{"compound": "8-formula-unit SrTiO3 perovskite supercell with 4 Ca substituted for Sr", "system": "single SQS, (001) film under +2% biaxial strain, space group Pm, pseudocubic axes a ≤ b", "method": "r2SCAN+rVV10", "remark": "not checked against measurements; the perovskite cell's tilts and polarity may come from its cation order; for one orientation of the dopants", "mean bond angle at the anions that join octahedra [degrees]": 160.4}
{"compound": "perovskite-phase SrGeO3", "system": "space group I4/mcm, zero stress, pseudocubic axes with a ≤ b ≤ c", "method": "PBEsol", "remark": "not checked against measurements; its symmetry isn't settled", "mean bond angle at the anions that join octahedra [degrees]": 173.4}